The neutral In vacancy in ScInAl2O6 [R3] (40-atom cell) was studied in DFT-PBE, where its M_tot per cell equals 3 μB and its largest on-site spin moment equals 0.297 μB. Cu2InAlO4 [C2/m] was studied in DFT-PBEsol, where its calculated minimum direct band gap equals 1.177 eV. Within r²SCAN+rVV10, a freestanding sheet of WMoS3Te [Pm] (1 layer) (remark: doubtful) is found to have an ionization energy of 6.10 eV. the fcc lanthanum(111) surface [Fm-3m] (11.8 Å film) was studied in DFT-PBEsol, where its E_surf equals 0.82 J/m². Within DFT-PBEsol, the TiNiGe2(100) surface [Pmn21] (5.8 Å film) is found to have an E_surf of 1.33 J/m². Within DFT-PBEsol, a substitutional Ga impurity at the Si site (site 2 of 2) in 4H-silicon carbide (1 in 16) is found to have a substitution energy of 2.69 eV. Within LDA (VWN), a freestanding sheet of iron(II) chloride [R-3m] (4 layers) is found to have an electronic density of states near the Fermi level (within about 0.2 eV) of 0.830 states/eV per atom, a spin polarisation near the Fermi level of -100 % and a largest on-site spin moment of 3.491 μB. Within DFT-PBEsol, the ruthenium(IV) oxide(001) surface [P42/mnm] (4.6 Å film) is found to have an electronic density of states near the Fermi level (within about 0.2 eV) of 0.677 states/eV per atom. Within DFT (LDA), a substitutional Ag impurity at the Ti site in TiNbGe2 [Amm2] (25% Ag) is found to have an electronic density of states near the Fermi level (within about 0.4 eV) of 0.660 states/eV per atom. Within DFT-PBEsol, In2SbAs [P-4m2] is found to have an atomic volume of 31.4 Å^3/atom. A (100) slab of TaTiSi2 (about 10 Å thick (on the ordered crystal's own axes), with Nb for the outermost Ti) was studied in DFT-PBE, where its workfunction equals 4.17 eV. Within r²SCAN+SOC, a substitutional In impurity at the Sn site in Cu3Sn [P63/mmc] (1 in 6) (remark: doubtful: it includes the strain energy of another functional's geometry) is found to have a substitution energy of -0.14 eV. NiCu3 [Pmmm] was studied in DFT-PBE, where its lattice parameter a equals 2.550 Å, its b-axis length equals 3.577 Å, its lattice parameter c equals 5.108 Å, its density equals 8.885 g/cm3, its mean nearest-neighbour distance equals 2.527 Å and its minimum atomic pair distance r_min equals 2.514 Å. MgPtO2 [R-3m] was studied in DFT-PBE, where its atomic volume equals 11.7 Å^3/atom. Sb2STe2 [R3m] was studied in PBE+D3(BJ), where its directionally averaged hole effective mass (harmonic mean) equals 0.181 m₀, its GH equals 25.27 GPa, its Young's modulus E in the Hill approximation equals 63.02 GPa, its elastic stiffness coefficient c11 equals 85.45 GPa and its elastic stiffness coefficient c12 equals 26.42 GPa. the chalcopyrite silver thiogallate(110) surface [I-42d] (8.2 Å film) was studied in PET-MAD-S 1.6 (machine-learned potential), where its E_surf equals 0.46 J/m².